Na₂SrOsO₅ [Immm] by r2SCAN shifted to the HSE06 gap => a-axis refractive index at 589 nm 3.65, n (E ∥ b, λ = 589 nm) 2.57, index of refraction for c-polarized light (589 nm) 2.24
CuIrS₂ [R3̄m] by r2SCAN shifted to the HSE06 gap => n⊥c (λ = 589 nm) 3.47, index of refraction for c-polarized light (589 nm) 3.56
Tl₃ScS₃ [P2₁/m] by r2SCAN+rVV10 shifted to the HSE06 gap => n (E ∥ b, λ = 589 nm) 3.32, n at 589 nm along the indicatrix axis 41° from the crystallographic c axis 3.33, index of refraction at 44° to the a-axis for a wavelength of 589 nm 3.49
FeNb2O6 [P42/mnm] by r2SCAN+U shifted to the HSE06 gap => n⊥c (λ = 589 nm) 2.58, index of refraction for c-polarized light (589 nm) 2.76
AmCm(PO₄)₂ [I4̄m2] by r2SCAN shifted to the HSE06 gap => n⊥c (λ = 589 nm) 1.75, index of refraction for c-polarized light (589 nm) 1.82
C18H26Cl2N2 [P-1] by r2SCAN+rVV10 shifted to the HSE06 gap => index of refraction at 50° to the a-axis for a wavelength of 589 nm 1.57, index of refraction at 42° to the a-axis for a wavelength of 589 nm 1.84, n at 589 nm along the indicatrix axis 29° from the crystallographic c axis 1.93
C₁₆H₁₄N₄O₂ [P1̄] by r2SCAN+rVV10 shifted to the HSE06 gap => index of refraction at 33° to the a-axis for a wavelength of 589 nm 1.79, n at 589 nm along the indicatrix axis 40° from the crystallographic c axis 2.12, refractive index at 589 nm for light polarized at 40° to b 2.38
CeCr2VO6 [R3] by r2SCAN+U shifted to the HSE06 gap => n⊥c (λ = 589 nm) 2.39, index of refraction for c-polarized light (589 nm) 2.30
NaAlH₃ [Imm2] by r2SCAN shifted to the HSE06 gap => a-axis refractive index at 589 nm 1.95, n (E ∥ b, λ = 589 nm) 1.86, index of refraction for c-polarized light (589 nm) 1.81
Ca₂GdBiO₆ [R3] by r2SCAN shifted to the HSE06 gap => n⊥c (λ = 589 nm) 2.08, index of refraction for c-polarized light (589 nm) 2.04
Sr₃PuN₄ [Fmm2] by r2SCAN shifted to the HSE06 gap => a-axis refractive index at 589 nm 2.64, n (E ∥ b, λ = 589 nm) 2.92, index of refraction for c-polarized light (589 nm) 2.97
YTcO₄Br [C2/m] by r2SCAN shifted to the HSE06 gap => n (E ∥ b, λ = 589 nm) 2.04, n at 589 nm along the indicatrix axis 27° from the crystallographic c axis 2.25, index of refraction at 41° to the a-axis for a wavelength of 589 nm 2.29
Ag2TeSe2S [Cmc21] by r2SCAN+rVV10 shifted to the HSE06 gap => a-axis refractive index at 589 nm 3.70, n (E ∥ b, λ = 589 nm) 3.04, index of refraction for c-polarized light (589 nm) 3.26
AlS [C2/m] by r2SCAN+rVV10 shifted to the HSE06 gap => refractive index approximately perpendicular to (001) at a wavelength of 589 nm 2.33, n (E ∥ b, λ = 589 nm) 2.44, index of refraction at 6° to the a-axis for a wavelength of 589 nm 2.46
Na₃In₃VCl₈ [R3̄m] by r2SCAN+U+rVV10 shifted to the HSE06 gap => n⊥c (λ = 589 nm) 1.98, index of refraction for c-polarized light (589 nm) 2.00
RbAsPo₂ [R3̄m] by r2SCAN+rVV10 shifted to the HSE06 gap => n⊥c (λ = 589 nm) 4.72, index of refraction for c-polarized light (589 nm) 4.95